| Formula | Symmetry | System | Functional | Remark | Result |
|---|---|---|---|---|---|
| diffusion of the Mo self-interstitial along the coincidence interface of tetragonal MoSi2(110) with Ru(0001) | - | surface cell ratio 7:19, misorientation 4.2°, Ru strain ε1 = 1.6%, ε2 = 1.3% | RPBE | the same calculation in r2SCAN missed its lab check; an idealized interface; metastable, as the host can rebuild around the defect; the defect's lowest form includes an antisite, and might come apart | defect formation energy at the boundary minus that of the same defect in bulk MoSi2 -3.31 eV |
| amorphous In-Zn mixed oxide with a molar In-to-Zn ratio of 5:1 | - | O atom (bonded to 1 In and 3 Zn; 3.21 Å from the defect) at an O vacancy holding one H (charge +1; as H on metal; the missing O was bonded to 3 In and 1 Zn; nearest metals In at 2.1 Å, In at 2.2 Å, In at 2.6 Å, Zn at 3.3 Å and In at 3.4 Å) | HSE06 on r²SCAN geometries | such values missed their lab check; a learned potential made the glass | ¹⁷O quadrupolar coupling constant C_Q 3.20 MHz |
| bare Mo(110) | - | band of the symmetric Mo-C stretch of CH2 bonded to C and three Mo (mixed with the skeletal bend at CH2 bonded to C and three Mo; skeletal bend at Mo bonded to C and 10 Mo; one mode per cell) at the reacting site before the step Et* + H* → C2H6 (earlier: C2H6 dissociates at a bond to H), 1.1 nm² cell | PBEsol | - | average length of the stretching bonds 2.256 Å |
| monoclinic zirconia | #14 | W substituting for Zr, charge 0, spin 1, about C1 symmetry, nucleus: O with 1 W at 2.12 Å and 3 Zr at 2.15 to 2.26 Å, 2.12 Å from the atom with the most spin | r²SCAN on HSE06 geometries | - | ¹⁷O quadrupolar coupling constant CQ -2.04 MHz; local spin population from Voronoi analysis 0.060 electrons |
| isolated Mo atom adsorbed at the B-type ledge of Re(0001) (triangular microfacet geometry) | - | - | transition-state theory on RPBE with r²SCAN+rVV10's prefactor | the same calculation in r2SCAN+rVV10 missed its lab check on barriers; the prefactor is assumed, and may be tenfold off | single-path rate of adatom descent at the step via atomic exchange at 25 °C 0.0016 s⁻¹; single-path rate of adatom descent at the step via atomic exchange at 100 °C 1.8 s⁻¹; single-path rate of adatom descent at the step via atomic exchange at 250 °C 5400 s⁻¹; single-path rate of adatom descent at the step via atomic exchange at 400 °C 460000 s⁻¹ |
| reaction SiF3(CH2SiH3) + S(O)2(OH)(OOH) → SiF3(OCH2SiH3) + H2SO4 in aqueous solution | - | 1 mol dm⁻³ in pure water, undissociated forms, no explicit solvent | DLPNO-CCSD(T)/CBS//B3LYP-D4 plus ωB97M-V/SMD solvation | checked against only a few measurements | free energy of reaction ΔGr (T = 25 °C) -320.5 kJ/mol |
| a-InGaZnO (In:Ga:Zn = 1:3:2) | - | O atom (neighbours Ga at 1.83 Å (which has 4 O), Ga at 1.89 Å (4 O), Zn at 2.18 Å (5 O), In at 2.50 Å (6 O); 3.86 Å from the defect) at an O vacancy (charge +2; the missing O was bonded to 3 Ga; nearest metals Ga at 1.9 Å, Ga at 2.1 Å, Ga at 2.4 Å, Ga at 3.3 Å and Ga at 3.3 Å) | r2SCAN | not checked against measurements; a learned potential made the glass; includes a lasting rearrangement of the glass; without the cell's charged background, about 0.2 eV higher per unit of positive charge; with the core hole its sign may differ | initial-state oxygen 1s core-electron binding energy minus its mean value in the film without defects 0.86 eV; O 1s binding energy shift in the initial-state approximation, relative to the same atom without the defect 0.72 eV |
| platinum dialuminide | #225 | bound P–vacancy pair, with the vacancy on the Al site,, P coordination: 4 Pt + 6 Al, incl. E_f of the Al vacancy, μ_P from P2(g), μ_Al from elemental Al | r²SCAN+rVV10 on rescaled r²SCAN geometries | not checked against measurements | solution energy E_sol excluding zero-point energy -0.28 eV; energy of dissolution (r2SCAN ZPVE included) -0.26 eV |
| hydroxylated (0001) surface of α-Al2O3 at a bridging OH coverage of 15.3 nm⁻² | - | band of the skeletal bend at C bonded to three C and Ru (the lower in wavenumber of 2 such; one mode per cell) at the reacting site after the step O-H* + Ru(EtCp)2 → O-Ru(EtCp)* + EtCpH, supercell cross-section 1.4 nm² | PBEsol | not checked against measurements; the product may have lower forms; rough, from few k-points | in-plane infrared intensity Ix + Iy per cell 21 km/mol |
| Cu2Al3 | #164 | Cu lattice sites left vacant at random, 6.0 defects per 100 lattice sites, i.e. 15% of the Cu sublattice | LDA on PBEsol geometries | - | electronic density of states at the Fermi energy, N(EF) 0.26 states/(eV atom) |
| hafnium oxide | #29 | N substituting for O next to Sr substituting for Hf, global-minimum configuration found for each charge state | HSE06 | its two charges lie on unlike sites or axes; not checked against measurements | E(+/0) - E_VBM 1.87 eV; pressure dependence of the (+1/0) level above EV, d(ET − EV)/dP -13 meV/GPa; ∂(E_CBM − ε(+1/0))/∂P 21 meV/GPa |
| fluorine-passivated Si(100)-2×1 surface with a single F on every dimer atom | - | surface F atom (bonded to Si of the adsorbate; level with the adsorbate-free surface's top heavy atom) beside reacted SiH2I2 (split into FH2ISi (with F from the slab, with no bond to the surface) and I (on Si)), adsorption density 0.85 nm⁻² | r²SCAN ΔSCF on r²SCAN+rVV10 geometries | its lab check passed, but had no case like this; other products may be lower | F 1s BE (vs. E_vac of the adsorbate-free surface, one-point calibration to experiment) 692.07 eV |
| otherwise clean Si0.5Ge0.5(001)-2×1, strained to the lattice of Si (−2.0%) | - | reaction SnH3* → SnH2* + H* (decomposition of an adsorbed fragment; the group's H moves to a surface Si atom that is three or more bonds from its site, and its Sn atom bonds to a surface Si atom that is two bonds from its site) at the two atoms of one dimer (Si-SnH3 and Si-H), 2.36 nm² cell | r²SCAN+rVV10 | a state with two lone dangling bonds may have a lower, spin-polarized form; one random arrangement of the alloy | difference in zero-point energy between products and reactants (products minus reactants) 0.04 eV |
| gas-phase addition MoOCl4 + SiH3N(CH3)2 → Mo(N(CH3)2)(SiH3O)Cl4 | - | - | transition-state theory with Eckart tunneling on ωB97M-V//ωB97X-D3(BJ) | not checked against measurements; may be far slower at low pressure | log10(k∞/k_coll) at 100 °C -17.8; log10(k∞/k_coll) at 200 °C -15.5; log10(k∞/k_coll) at 300 °C -14.0; log10(k∞/k_coll) at 400 °C -12.9 |
| clean Ge(111)-2×2 with adatoms | - | reaction Al(CH3)3(g) → Al(CH3)2* + CH3* (dissociative adsorption; Al(CH3)2 goes to the Ge rest atom and CH3 to the Ge adatom) at an adatom and the nearest rest atom (bare Ge and bare Ge), 1.66 nm² cell | HSE06-D3(BJ)//r²SCAN+rVV10 | not checked against measurements | precursor-state adsorption energy before reaction (negative = bound) -1.10 eV; E_rxn (product vs. separated reactants) -1.47 eV |
| a-InGaZnO (In:Ga:Zn = 2:3:1) | - | Zn atom (bonded to 4 O; 3.25 Å from the defect) at interstitial H (charge -1; as a hydroxyl; nearest metals Ga at 2.1 Å, Ga at 2.3 Å, In at 2.4 Å, Zn at 2.7 Å and Zn at 3.2 Å) | r2SCAN | not checked against measurements; a learned potential made the glass; the structure isn't a minimum in HSE06; metals trap two of the electrons, and in HSE06 such forms are almost never as stable as charge +1; without the cell's charged background, about 0.2 eV higher per unit of positive charge; with the core hole its sign may differ | initial-state zinc 1s core-electron binding energy minus its mean value in the film without defects -0.08 eV; Zn 1s binding energy shift in the initial-state approximation, relative to the same atom without the defect 0.00 eV |
| tetragonal SrTiO3 | I4/mcm | Pd on Ti's site, net spin 1 μB at charge -1 and 2 μB at charge -2 | HISS | the carrier changes its orbital on the way; depends on the cell's size; may include a distortion of the host itself; such barriers missed their lab check, and real ones can be far lower | classical electron-capture energy barrier from the crossing of the configuration-coordinate curves, initial charge -1 0.00 eV; electron capture barrier from Marcus theory (initial charge state -1) 0.00 eV; nonradiative hole capture barrier in the Marcus approximation, charge state -2 before capture 0.26 eV |
| a-InGaZnO (In:Ga:Zn = 1:2:1) | - | metal with a share of the trapped electrons at interstitial H (charge -1; with two electrons trapped on metals) | HSE06 ΔSCF on r²SCAN geometries | not checked against measurements; a learned potential made the glass; some sites may ionize in a larger cell; most sites include a lasting rearrangement of the glass; most sites are probably less stable than at charge +1 | site-to-site variation (1σ) in the Ga 2p core-level shift across the 17 sites where the atom in question is Ga 0.39 eV; site-to-site variation (1σ) in the In 3d core-level shift across the 27 sites where the atom in question is In 0.35 eV |
| acid hydrolysis of the Si–O bond in the SiGe cluster model SiH(GeH3)2-OH by aqueous H3O⁺ | - | 3 extra explicit H2O, [etchant] = 1 M, associative pathway | PBE0-D3(BJ)/SMD//B3LYP-D4 | this method missed its lab check; probably too high, as the hydronium must stay beside the bond | free energy of the pre-reaction complex with respect to the isolated reactants at 25 °C 21.7 kJ/mol; first transition-state free energy with respect to infinitely separated reactants (silicon–oxygen bond formation and hydrogen transfer, 25 °C) 55.8 kJ/mol; ΔG(INT) vs. separated reactants (adduct, 25 °C) 48.5 kJ/mol; ΔG‡ of the second TS (Si–O scission with H transfer, 25 °C) measured from the separated reactants 55.6 kJ/mol |
| InAlP2 (space group P-4m2) with 12.5% of the In atoms replaced by Mg (1.4×10²¹ cm⁻³) | - | ordered alloy phase, periodic dopants in the neutral charge state, undoped r2SCAN lattice vectors, spin-orbit effects omitted | TASK on r²SCAN geometries | not checked against measurements | depth of the Fermi level below the VBM 0.268 eV; EC − EF 2.896 eV |
| cobalt | #225 | interstitial Ar (Ar_i) diffusion, ferromagnetic, P(Ar) = 1 bar, hypothetical dilute solution without compound precipitation | r²SCAN + harmonic transition-state theory on rescaled RPBE geometries and vibrations | not checked against measurements; the small cell strains the interstitial, raising its energy; the small cell strains the saddle, raising its energy; this functional tends to overestimate metals' moments | common logarithm of the permeability coefficient in atoms per metre per second at 100 °C -147.9; common logarithm of the permeability coefficient in atoms per metre per second at 400 °C -74.9; common logarithm of the permeability coefficient in atoms per metre per second at 800 °C -41.0 |
| amorphous In-Ga oxide (In:Ga = 1:2) | - | O atom (bonded to 1 In and 3 Ga; 2.69 Å from the defect) at an O vacancy holding one H (charge +1; as H on metal; the missing O was bonded to 3 Ga; nearest metals Ga at 1.9 Å, Ga at 2.3 Å, Ga at 2.7 Å, Ga at 2.9 Å and Ga at 2.9 Å) | HSE06 on r²SCAN geometries | such values missed their lab check; a learned potential made the glass | ¹⁷O quadrupolar coupling constant C_Q 3.64 MHz |
| reaction Cu(hfac)(cod)(g) + 1/2 chd(g) → Cu(s) + Hhfac(g) + cod(g) + 1/2 C6H6(g) | - | Hhfac: hexafluoroacetylacetone (enol), chd: 1,3-cyclohexadiene, cod: 1,5-cyclooctadiene, hfac: hexafluoroacetylacetonate | r²SCAN+rVV10//rev-vdW-DF2 | this method missed its lab check, putting depositions too far uphill | ZPE-uncorrected reaction energy (electronic energies only) -0.02 eV; Gibbs free energy of reaction at 200 °C and 1 bar partial pressure of each gas -0.86 eV; Gibbs free energy of reaction at 300 °C and 1 bar partial pressure of each gas -1.03 eV; Gibbs free energy of reaction at 400 °C and 1 bar partial pressure of each gas -1.19 eV |
| wurtzite ZnO with Zr on 2.08% of the cation sites and compensating vacancies on 2.08% of the cation sites | - | stress-free, one quasi-random Zn46ZrO48 cell | r²SCAN+rVV10 | - | calculated density 5.713 g/cm^3; effective polar optical phonon frequency in the plane normal to c 399 cm^-1; effective frequency of polar phonons polarized along c 339 cm^-1 |
| Al(CH3CH(CH2)CH3)2Cl adsorbed on the Al/Ru-terminated RuAl(110) surface | - | - | optB88-vdW//rev-vdW-DF2 | the same calculation in rev-vdW-DF2 missed its lab check | adsorption energy E_ads (negative = bound) -2.60 eV; energy of formation from Al(s), CH4(g), HCl(g) and H2(g) 1.17 eV |
| the reaction Rh(CH2CHCHCH)(Cp)* → Rh(Cp)* + CH2CHCHCH* on Rh(100) | - | - | harmonic transition-state theory on rev-vdW-DF2 | this method missed its lab check on barriers; the barrier may be too low, as DFT didn't follow the whole path | log₁₀(k_−1/s⁻¹), reverse step, per site with θ = 1 for each reacting adsorbate, T = 300 °C 3.9 |
| a-InGaZnO (In:Ga:Zn = 2:1:2) | - | O atom (neighbours Ga at 1.93 Å (which has 4 O), Ga at 1.93 Å (4 O), Zn at 2.00 Å (4 O), Zn at 2.05 Å (2 O); 2.86 Å from the defect) at an O vacancy with one H 2.2 Å away (charge -1; as H on metal; the missing O was bonded to 2 In and 1 Zn; the metals nearest to the vacant site are Zn at 1.7 Å, In at 2.0 Å, In at 2.4 Å, Zn at 2.9 Å and Ga at 3.5 Å) | r2SCAN | such values missed their lab check; a learned potential made the glass; metals trap two of the electrons, and in HSE06 such forms are almost never as stable as charge +1 | ¹⁷O quadrupolar coupling constant C_Q 1.47 MHz; asymmetry ηQ of the quadrupole coupling tensor 0.82 |
| the gas-phase protolysis MnCp2 + CH3C(O)OH → Mn(CH3C(O)O)Cp + CpH | - | - | ωB97M-V//ωB97X-D3(BJ) | this method missed its lab check on transition metals' reaction enthalpies; a ground state's spin is unsure | enthalpy of reaction at 298 K -32.1 kJ/mol; reaction Gibbs energy ΔrG at 100 °C and 1 bar -36.9 kJ/mol; reaction Gibbs energy ΔrG at 200 °C and 1 bar -38.2 kJ/mol; reaction Gibbs energy ΔrG at 300 °C and 1 bar -39.4 kJ/mol; reaction Gibbs energy ΔrG at 400 °C and 1 bar -40.6 kJ/mol |
| HZO | #2 | Cd substituting for Hf, ordered alloy, at the chemical-potential limit that minimizes the defect formation energy, μ_Cd = -1.42 eV and μ_Hf = -9.21 eV referenced to the elements | r²SCAN with HSE06 band edges + a polaron self-interaction correction | not checked against measurements | charge-state -1 formation energy (EF at the VB maximum) 4.63 eV |
| beta-gallium oxide | #12 | Ag substituting for Ga, charge -1, spin 1/2, on the Ga site with 6 O at a mean 2.00 Å, about C1 symmetry, nucleus: Ga with 4 O at 1.81 to 1.87 Å, 3.29 Å from the atom with the most spin | HSE06 | the isotropic part lacks core polarization | ⁶⁹Ga A-tensor eigenvalue of least magnitude -10.6 MHz; intermediate-magnitude principal value of the ⁶⁹Ga hyperfine tensor -13.4 MHz; largest-magnitude principal value of the ⁶⁹Ga hyperfine tensor -14.4 MHz |
| vacancy-compensated Lu-doped ZrO2 in the antipolar Pbca structure, 6.25% Lu on cation sites, 1.56% V_O on O sites | - | in-plane cell vectors of the polar phase's (111) plane scaled by +2% biaxial strain, own orientation of lowest energy, one special quasi-random Zr30Lu2O63 cell | PBEsol | not checked against measurements | energy above the polar Pca2_1 film -1.9 meV per formula unit |
| a-InGaZnO (In:Ga:Zn = 3:2:1) | - | O atom (bonded to 1 In, 1 Ga and 1 Zn at 1.82 to 2.23 Å), non-defective cell, melt-quench realization 7 | r²SCAN with semicore states | such values missed their lab check; a learned potential made the glass | ¹⁷O quadrupolar coupling constant C_Q -3.58 MHz |